First-principles data

[DFT-PBEsol] Ta [Im-3m], magnesium atoms randomly occupying tantalum lattice sites, 3.0 per 100 lattice sites: minimum Mg–Mg nearest-neighbor distance = 2.83 Å, shortest Mg–Ta distance = 2.87 Å, minimum Ta–Ta nearest-neighbor distance = 2.75 Å
[rev-vdW-DF2] clean TiN(100), ordered monolayer of the phosphonic acid C11H25O4P (R-PO(OH)2 → RPO3H* + ½ H2, R = 11-hydroxyundecyl), 3.2 molecules per nm², 2 per cell (remark: this kind of calculation missed its lab check): SAM thickness (uncoated surface's top atom to molecules' top atom, H atoms excluded) = 11.7 Å
[PBE0-D3(BJ)/SMD//B3LYP-D4] reaction of the F⁻ anion with the silicon nitride model compound Si(OH)3-NHSiH3 to break the Si–N bond under aqueous conditions, 4 further explicit waters, etchant at 1 mol/L, associative path (remark: this method missed its lab check): ΔG(separated reactants → reactant complex) at 25 °C = 8.0 kJ/mol, free energy of the Si–F bond-forming transition state TS1 relative to the isolated reactants at 25 °C = 44.9 kJ/mol, G(first intermediate, adduct) − G(separated reactants) at 25 °C = 30.0 kJ/mol, Gibbs free energy of the second transition state (H transfer) relative to the separated reactants at 25 °C = 54.4 kJ/mol, G(INT2, adduct) − G(separated reactants) at 25 °C = 47.2 kJ/mol, Int3 adduct free energy vs. free reactants (25 °C) = 35.0 kJ/mol
[B3LYP-D4/C-PCM] first saddle point on the reaction path for In–N bond rupture by HCl in water-solvated In(OH)F(H2O)-NHIn(OH)2(H2O) (cluster model for InN), 3 further explicit waters, etchant at 1 mol/L, its parts already together, a path on which the metal first binds the new group; at this point: In-Cl forms (remark: the vibrations don't confirm a saddle): magnitude of the unstable-mode frequency = 19 cm⁻¹, forming In–Cl bond distance = 2.817 Å, ∠(forming bond, bond to LG) = 84 degrees
[B3LYP-D4/C-PCM with 12 explicit outer waters] [AsO2(C2O4)(OH)]2− in water, tetrahedral, singlet, ligand bound by 1 carboxyl O; ligand, in any protonation state: oxalate: average distance from arsenic to the coordinated carboxyl oxygen = 1.859 Å, average arsenic–oxo bond length = 1.659 Å, average As–O distance to the hydroxo ligands = 1.733 Å, n_HB donated to outer-shell waters = 1, number of hydrogen bonds donated to the solute by outer-shell water molecules = 9
[LDA + Kubo-Greenwood on PBEsol geometries] CoSi2 [Fm-3m], chlorine atoms randomly occupying cobalt lattice sites, 2.9 per 100 lattice sites, or 9% of the Co sites, atoms at rest, averaged over directions (remark: many defects may have changed form on relaxing): ρ_0 = 77.9 uOhm cm, residual electrical resistivity normalized by defect concentration = 27 μΩ cm per % of sites
[DD-PBE0 on HSE06 geometries] GaN, V_Ga-Sc_Ga pair, charge -2, spin 1/2, about C1 symmetry: spin population summed over all Ga atoms = -0.01 electrons, spin population summed over all N atoms = 1.01 electrons, spin population summed over all Sc atoms = 0.00 electrons
[RPBE on r²SCAN geometries] TaN [P-62m], diffusion of interstitial molybdenum (remark: not checked against measurements; may not be converged with the cell's size; a lower path may be missing): transition-state solution energy of Mo, highest saddle, vs. elemental bulk Mo = 10.93 eV